Computed values

formula; method; remark; result
boundary diffusion of W along the Σ5 (001) TGB in face-centered cubic Rh; RPBE; the same calculation in r2SCAN missed its lab check; "excess energy of W on a substitutional site over the most favorable W configuration there 0.00 eV; energy of the W_Rh–v_Rh pair above the most favourable W configuration there 1.26 eV; W interstitial(cy) energy relative to the W ground-state configuration there 1.61 eV"
W diffusion along the Σ13 (31-40)[0001] symmetric tilt grain boundary in hcp Ru; RPBE; the same calculation in r2SCAN missed its lab check; "excess energy of W on a substitutional site over the most favorable W configuration there 0.00 eV; energy of the W_Ru–v_Ru pair above the most favourable W configuration there 1.33 eV; W interstitial(cy) energy relative to the W ground-state configuration there 2.19 eV"
diffusion of tungsten along the Σ3 (111)[1-10] symmetrical tilt grain boundary in body-centered cubic molybdenum; PBEsol; the same calculation in r2SCAN missed its lab check; "excess energy of W on a substitutional site over the most favorable W configuration there 0.00 eV; energy of the W_Mo–v_Mo pair above the most favourable W configuration there 1.09 eV; W interstitial(cy) energy relative to the W ground-state configuration there 1.17 eV"